{"compound": "low cristobalite (O2Si)", "method": "MACE-MPA-0 (machine-learned potential)", "energy relative to the P6222 structure [meV/atom]": -12.18}